Calculations on Zn2NCl (space group P3m1) (+3% biaxial strain in the (0001) plane) with SevenNet-0+D3(BJ) (machine-learned potential) yield a min. optical phonon freq. at Γ (imag. as negative) of 60.80 1/cm.